Crystal	Symmetry	Method	Result
ZrPd6Cu	No. 123	DFT-r2SCAN	maximum ρλ over the transport axes 14.9 ×10⁻¹⁶ Ω m²
Pd8Si2P	No. 12	DFT-r2SCAN	maximum ρλ over the transport axes 24.9 ×10⁻¹⁶ Ω m²
La2Ni7Ga12	No. 174	DFT-r2SCAN	maximum ρλ over the transport axes 57.8 ×10⁻¹⁶ Ω m²
Sr2Mg4Au3Zn	No. 115	DFT-r2SCAN	maximum ρλ over the transport axes 25.2 ×10⁻¹⁶ Ω m²
PdPt2Ga2	C2/m	DFT-r2SCAN	maximum ρλ over the transport axes 19.2 ×10⁻¹⁶ Ω m²
Ti2Mn2Ir2ZnAl	No. 115	DFT-r2SCAN	maximum ρλ over the transport axes 47.8 ×10⁻¹⁶ Ω m²
NbRh	No. 38	DFT-r2SCAN	maximum ρλ over the transport axes 35.0 ×10⁻¹⁶ Ω m²
NaZn5	No. 191	DFT-r2SCAN	maximum ρλ over the transport axes 14.4 ×10⁻¹⁶ Ω m²
La2CeN3	No. 15	DFT-r2SCAN	maximum ρλ over the transport axes 65.6 ×10⁻¹⁶ Ω m²
Y3RuIn5	P-62m	DFT-r2SCAN	maximum ρλ over the transport axes 24.3 ×10⁻¹⁶ Ω m²
AlSn4	No. 13	DFT-r2SCAN	maximum ρλ over the transport axes 14.7 ×10⁻¹⁶ Ω m²
LiSc2Mg5	No. 139	DFT-r2SCAN	maximum ρλ over the transport axes 14.0 ×10⁻¹⁶ Ω m²
Mo4P3	Pnma	DFT-r2SCAN	maximum ρλ over the transport axes 65.2 ×10⁻¹⁶ Ω m²
Mn2Si	Pnma	DFT-r2SCAN	maximum ρλ over the transport axes 26.9 ×10⁻¹⁶ Ω m²; spin polarisation of the current 1 %
LuCoSi	No. 62	DFT-r2SCAN	maximum ρλ over the transport axes 46.3 ×10⁻¹⁶ Ω m²
Tl4CaCdO8	R3m	DFT-r2SCAN	maximum ρλ over the transport axes 534 ×10⁻¹⁶ Ω m²
Sc3SiN	No. 127	DFT-r2SCAN	maximum ρλ over the transport axes 19.3 ×10⁻¹⁶ Ω m²; spin polarisation of the current -9 %
LaScSb	No. 129	r2SCAN+rVV10	maximum ρλ over the transport axes 50.1 ×10⁻¹⁶ Ω m²; spin polarisation of the current 73 %
Ni3Ge	No. 139	DFT-r2SCAN	maximum ρλ over the transport axes 12.0 ×10⁻¹⁶ Ω m²
Au6GaGe	P-1	DFT-r2SCAN	maximum ρλ over the transport axes 15.9 ×10⁻¹⁶ Ω m²
Pd2HfGa	No. 194	DFT-r2SCAN	maximum ρλ over the transport axes 19.5 ×10⁻¹⁶ Ω m²
Nb2Cr4Zn3C3	No. 15	DFT-r2SCAN	maximum ρλ over the transport axes 92.6 ×10⁻¹⁶ Ω m²
Cr2MnAl	P4mm	DFT-r2SCAN	maximum ρλ over the transport axes 28.7 ×10⁻¹⁶ Ω m²; spin polarisation of the current 13 %
TaMoC	No. 156	DFT-r2SCAN	maximum ρλ over the transport axes 12.2 ×10⁻¹⁶ Ω m²